DFT results

Ni₆AuCu₂Sn₃ [Immm], +2% (100) biaxial strain by DFT (PBEsol) -> near-Fermi-level density of states (DOS, window half-width ≈ 0.4 eV) 0.550 states/eV per atom, strain energy Es 7.419 meV/atom, average of the two in-plane principal stresses (tension taken as positive) 4.220 GPa
Ba₂FeNbO₆ [Amm2], nonmagnetic calculation by DFT (PBEsol) (remark: doubtful) -> near-Fermi-level density of states (DOS, window half-width ≈ 0.4 eV) 0.588 states/eV per atom
Ta₄GaTe₄Se₄ [F4̄3m] by DFT (PBEsol) (remark: doubtful) -> near-Fermi-level density of states (DOS, window half-width ≈ 0.4 eV) 0.412 states/eV per atom
LiPdGaF6 [P-31c] by MS2 -> near-Fermi-level density of states (DOS, window half-width ≈ 0.4 eV) 0.560 states/eV per atom